Calculated properties

Task: estimate the DFT (PBEsol) result for Sr$_2$BiFeO$_6$ (Fm$\bar{3}$m) (remark: not the ground state; doubtful).
Answer: compression modulus 130 GPa

Q: What does DFT (PBEsol) give for Al$_2$Au (I4/mcm) ((110)-plane biaxial strain: +1.5%)?
A: The strain perpendicular to the (110) plane is -2.127 %.

Q: What does DFT (r2SCAN) give for SnGeO$_4$ (P2/c) ((100)-plane biaxial strain: -1.2%)?
A: The volume is 10.3 A^3/atom.

Task: estimate the DFT (LDA) result for Ag3Cu2NiPb2 (Amm2).
Answer: calculated E$_g$ 0.00 eV

Q: What does DFT (PBE) give for Ba$_3$SnTi$_2$O$_9$ (P4/mmm) (P = 4 GPa)?
A: The volume is 13.2 A^3/atom.

Task: estimate the DFT (PBEsol) result for an atomically thin sheet of GaAlTe$_2$ (remark: doubtful).
Answer: IP 5.54 eV

Q: What does EAM (force field) give for AlWMo$_2$ (P2/m) ((100) biaxial strain, ε$_∥$ = +1.6%, ε$_⊥$ = 0)?
A: The elastic strain energy is 11.38 meV/atom and the average in-plane normal stress (+ tensile, − compressive) is 6.768 GPa.

Task: estimate the DFT (PBE) result for Pb2TiSnO6 (Pmm2).
Answer: conduction-band effective mass 0.61 m0

Task: estimate the SevenNet-l3i5 (machine-learned potential) result for GaAl$_2$Sb$_3$ (I$\bar{4}$m2).
Answer: volume 30.1 A^3/atom

Task: estimate the DFT (PBE) result for MoRh (P$\bar{6}$m2).
Answer: average DOS within approximately ±0.2 eV of the Fermi level 0.966 states/eV per atom and mean magnitude of the group velocity on the Fermi surface 4.766 10⁵ m/s

Q: What does DFT (PBE) give for Hf$_2$CrN$_3$ (P$\bar{3}$m1) ((0001)-plane biaxial strain: +3%)?
A: The magnetic moment is 0.30 Bohr magnetons per atom.

Task: estimate the PBE0 result for Zn$_5$Se$_2$Te$_3$ (I$\bar{4}$m2).
Answer: calculated direct band gap 2.436 eV

Task: estimate the MACE-MPA-0 (machine-learned potential) result for YHF (F-43m) (at 12 GPa).
Answer: volume 11.9 A^3/atom

Task: estimate the DFT (PBEsol) result for In$_3$GaP$_4$ (R3m).
Answer: formation energy -0.23 eV atom⁻¹

Q: What does PBE+D3(BJ) give for B2NP (P-6m2) (at 3 GPa)?
A: The volume is 12.0 A^3/atom.

Task: estimate the r2SCAN+rVV10 result for B2S3 (R-3c).
Answer: unit-cell edge length a 5.435 Å, lattice constant c 20.90 Å, crystallographic density D$_x$ 2.196 g/cc and mean NN distance 1.818 Å
Experimentally, B2S3 (phase not stated) has a density of 1.93 g/cm³.